Pd1 Pt1 Sb1 (No. 129) by r2SCAN -> imaginary dielectric function ε2 (interband only) at 3 eV 11, imaginary dielectric function ε2 (interband only) at 5 eV 7.7
Cu1 Mg5 Rh1 (No. 63) by r2SCAN -> imaginary dielectric function ε2 (interband only) at 3 eV 9.0, imaginary dielectric function ε2 (interband only) at 5 eV 2.8